Simulation summary

Within DFT (r2SCAN), Ca$_2$Rh$_3$Ir$_2$B$_4$ in Fmmm, orthorhombic is found to have an imaginary part of the interband dielectric function at 0.5 eV of 16, an imaginary part of the interband dielectric function at 0.75 eV of 21, an imaginary part of the interband dielectric function at 1 eV of 16, an imaginary part of the interband dielectric function at 1.25 eV of 22, an imaginary part of the interband dielectric function at 1.5 eV of 25 and an imaginary part of the interband dielectric function at 2 eV of 15.

Sr$_2$In$_{12}$Ga in P4/nbm, tetragonal was studied in DFT (r2SCAN), where its n(In 5s) per atom summed over filled states equals 1.2, its mean energy of the filled indium 5s states measured from the Fermi level equals -5.46 eV, its n(In 5p) per atom summed over filled states equals 2.1, its mean energy of the filled indium 5p states measured from the Fermi level equals -3.05 eV, its n(Ga 4s) per atom summed over filled states equals 1.1 and its mean energy of the filled gallium 4s states measured from the Fermi level equals -6.43 eV.